DFT results

Formula  Space group  System  Theory  Remark  Result
α-cristobalite SiO2(101) with 4.9 single silanols per nm²  -  C atom (in C4H13N2OSi; bonded to 3 H and N; one of 4 alike) of the adsorbed product of the step O-SiH(NMe2)2* + H2O2 → O-Si(NMe2)2(OH)* + H2O (earlier: SiH(NMe2)3 binds at O-H and loses NMe2 as HNMe2), coverage 0.61 per nm²  HSE06 ΔSCF on r2SCAN+rVV10 geometries  not checked against measurements; the product may have lower forms  core-level C 1s binding-energy shift (relative to C bonded to 3 H and N in gaseous SiH(NMe2)3) 0.23 eV
O-site C with added H close to the a-HfO2/a-InGa3Zn2O8 interface  -  1.9 Å into the amorphous InGa3Zn2O8 from interface 1  HISS  one site in one model; the glass itself may hold the carrier; the passivant doesn't stay bonded at the defect; includes a wider rearrangement of the stack; an unsure charge correction; its depth differs with its charge; the same calculation in HSE06 missed its lab check  transition level above valence band of amorphous InGa3Zn2O8 (+7/+5) 3.20 eV
wurtzite AlN  P63mc  Mg on Al's site next to Zr on Al's site, charge +1, spin 1/2, about Cs symmetry, nucleus: N with 4 Al at 1.89 Å, 2.9 Å from the atom with the most spin  HSE06  -  net p spin on the atom (in its PAW sphere) 0.043 electrons
hydroxylated wurtzite ZnO(10-10), with 3.0 terminal OH, 3.0 bridging OH and 3.0 H2O per nm²  -  O atom (in C4H10AlO; bonded to C and Al; accepting an H bond from O) of the adsorbed product of the step O-H* + AlMe2(OiPr) → O-AlMe(OiPr)* + CH4, coverage 0.75 per nm²  PBEsol ΔSCF on r2SCAN+rVV10 geometries  not checked against measurements; the product may have lower forms  core-level O 1s binding-energy shift (relative to O bonded to C and Al in gaseous AlMe2(OiPr)) -1.05 eV
α-Al2O3  -  Rh interstitial, charge 0, spin 1/2, about C1 symmetry, nucleus: O with 4 Al at 1.82 to 2.20 Å and 1 Rh at 2.10 Å, 2.1 Å from the atom with the most spin  r2SCAN on HSE06 geometries  in a test radical the isotropic part was over 25% off the all-electron value  isotropic ¹⁷O hyperfine coupling a -38.8 MHz; axial ¹⁷O hyperfine coupling b (A∥ = a + 2b) -11.2 MHz
freestanding (0001)-oriented film of wurtzite AlN (P63mc, 7 cation layers thick)  -  2×2 cell, with 3 × (OH⁻ added on the positive face and H⁺ added on the negative face), doped with 1 Ga for Al per 33 Å² cell, dopants in the outermost cation layer at the polarization's positive face  one-shot HSE06 on r2SCAN+rVV10 orbitals and geometries  not checked against measurements  solution energy (taking up wurtzite GaN and giving off wurtzite AlN) 0.076 eV per Ga
entrance-channel complex of the gas-phase CuCl + CH3CH2OH → Cu(CH3CH2O) + HCl protolysis  -  singlet  ωB97X-D3(BJ)  -  H-Cl distance (bond that the reaction forms) 4.55 Å; H-Cl Mayer bond order (bond that the reaction forms) 0.00
hexagonal La2O3  -  Be replacing La  HSE06  -  distance from the Be atom to its nearest neighbour, O (charge +3) 1.63 Å; displacement of the Be atom from the lattice site (charge +3) 0.95 Å; distance from the Be atom to its nearest neighbour, O (charge +2) 1.62 Å; displacement of the Be atom from the lattice site (charge +2) 0.97 Å; distance from the Be atom to its nearest neighbour, O (charge +1) 1.60 Å; displacement of the Be atom from the lattice site (charge +1) 1.07 Å
β-N4Si3  #176  C–vacancy complex (C_Si–v_N), on the N site with 3 Si neighbours at a mean 1.74 Å, net spin 1 μB at charge 0 and 0 μB at charge -1, in a metastable form at charge 0  DD-r2SCAN  such values missed their lab check  vertical emission energy if radiative (electron capture at charge 0) 1.65 eV; vertical photoionization energy (electron release from charge -1) 3.96 eV; vertical emission energy if radiative (hole capture at charge -1) 2.99 eV; vertical photoionization energy (hole release from charge 0) 5.30 eV
Si(110), with one H on each top Si atom  -  etch step (*Si)(*SiH)2Si(CH3) + H2O(g) → (*Si)(*SiH)Si(CH3)(OH) + *SiH2 (H2O breaking the Si-Si chain bond), 1.25 nm² cell  r2SCAN+rVV10  -  Si-O distance at the transition state (a bond that the reaction forms) 1.89 Å; Si-H distance at the transition state (a bond that the reaction forms) 1.67 Å; O-H distance at the transition state (a bond that the reaction breaks) 1.43 Å; Si-Si distance at the transition state (a bond that the reaction breaks) 2.72 Å; lower bound on the transition state's imaginary frequency 888 cm-1
YAG (Al5O12Y3)  #230  Au interstitial  r2SCAN with HSE06 band edges  a lower state may be missing; an unsure finite-size correction  zero phonon line (electron capture at charge +3) 4.54 eV; relaxation energy (electron capture at charge +3) 1.84 eV; mean phonon energy (electron capture at charge +3) 62 meV; classical barrier to nonradiative capture (electron capture at charge +3) 0.99 eV; emission width at 300 K (electron capture at charge +3) 0.87 eV
Si2CN4  Aea2  Be on Si's site, with chemical potentials relative to the elements of -2.6 eV for Be and -2.98 eV for Si  r2SCAN with HSE06 band edges + a polaron self-interaction correction  the host itself is unstable; the chemical potentials are unsure; not checked against measurements  formation energy with Fermi level at valence band top (charge -1) 4.49 eV
Hf0.5Zr0.5O2:Ga (Pca2₁, 12.5% cation-site substitution, 3.12% of O sites vacant for charge balance)  -  (001) film at 0% biaxial strain, one quasi-random Hf14Zr14Ga4O62 cell, uniform polarization reversal with oxygen crossing the cation planes, through Pbcm  r2SCAN  the same calculation in r2SCAN+rVV10 missed its lab check; includes an atom's hop to another site; real films switch at far lower fields  intrinsic coercive field from the path's steepest slope (forward) 18.3 MV/cm; intrinsic coercive field from the path's steepest slope (backward) 13.9 MV/cm
4H-SiC  P63mc  Ta on Si's site, 4H polytype, charge 0, spin 1/2, on the quasi-cubic site of Si, about C1 symmetry, nucleus: Si with 4 C at 1.85 to 1.89 Å, 3.15 Å from the atom with the most spin, mean of 2 alike  r2SCAN on HSE06 geometries  not fully relaxed; the isotropic part lacks core polarization  isotropic ²⁹Si hyperfine coupling a -61.5 MHz; axial ²⁹Si hyperfine coupling b (A∥ = a + 2b) -2.77 MHz
uncovered (111) face of copper  -  surface Cu atom (bonded to 9 Cu, and to O of the adsorbate; 0.1 Å above the adsorbate-free surface's top heavy atom; one of 3 alike) beside the adsorbed product of the step H2O → OH* + H* (H2O dissociates at a bond to H), coverage 1.14 per nm²  r2SCAN ΔSCF on r2SCAN+rVV10 geometries  the product may have lower forms  core-level Cu 2p3/2 binding energy (from the Fermi level, calibrated to one measured line) 932.38 eV; core-level Cu 2p3/2 binding-energy shift (relative to the substrate's own line) -0.42 eV; initial-state part of the Cu 2p3/2 shift (relative to the substrate's own line) -0.43 eV; final-state (screening) part of the Cu 2p3/2 shift (relative to the substrate's own line) 0.01 eV
bare, unpassivated (101) surface of the anatase polymorph of TiO2  -  surface Ti atom (bonded to 5 O, and to F of the adsorbate; 0.8 Å below the adsorbate-free surface's top heavy atom; one of 2 alike) beside intact adsorbed hexafluorobutadiene, coverage 0.86 per nm²  r2SCAN+rVV10  at best metastable, as a reacted form is lower  shortest bond length Ti-O 1.79 Å; longest bond length Ti-O 2.04 Å; bond length Ti-F (to the adsorbate) 2.42 Å